YTaO2S2 (space group R-3m) | GGA-PBEsol (remark: doubtful) | electronic density of states near the Fermi level (within about 0.2 eV) 0.106 states/eV per atom
Ni-Fe compound NiFe (space group P4/nmm), started as P4/nmm | DFT-LDA | electronic density of states near the Fermi level (within about 0.2 eV) 0.962 states/eV per atom | average v$_{F}$ 2.920 10⁵ m/s | spin polarization near E$_{F}$ -25.71 % | maximum local spin moment 2.389 μ_B; vs lab value: Fe0.5Ni0.5 (alloy, Fm-3m): ordered moment = 2.54 μB (single crystal, for Fe, 300 K, disordered, neutron scattering)
gamma′-Fe4N (space group Pm-3m) | revTPSS | electronic density of states near the Fermi level (within about 0.2 eV) 0.871 states/eV per atom | spin polarization near E$_{F}$ -60.91 % | maximum local spin moment 2.937 μ_B; vs lab value: ordered moment = 2.01 μB (E2_1 cubic, for Fe, 3c site)
Pd-Au compound PdAu$_{4}$ (space group C2/m), +3% biaxial strain in the (010) plane | GGA-PBE | electronic density of states near the Fermi level (within about 0.2 eV) 0.322 states/eV per atom